Calculated properties

formula & symmetry & case & theory & result \\
\hline
PdAgH$_{3}$ & P6$_{3}$/mmc & keeping the KPdH$_{3}$ lattice & DFT-PBEsol & density of states within about 0.2 eV of the Fermi level 0.115 states/eV per atom \\
Al$_{2}$Ta$_{3}$ & P4/mbm & - & HISS+SOC & density of states within about 0.2 eV of the Fermi level 0.247 states/eV per atom \\
Ga$_{2}$InZr & I$\bar{4}$m2 & keeping the ZrInAl$_{2}$ lattice & MS1 & density of states within about 0.2 eV of the Fermi level 0.298 states/eV per atom; mean Fermi velocity 7.252 10⁵ m/s \\
YAl$_{2}$ (yttrium dialuminide) & P6/mmm & +1% equibiaxial strain in (0001) & MS-B86bl & density of states within about 0.2 eV of the Fermi level 0.411 states/eV per atom; mean Fermi velocity 5.841 10⁵ m/s; mean in-plane stress, positive in tension 1.322 GPa \\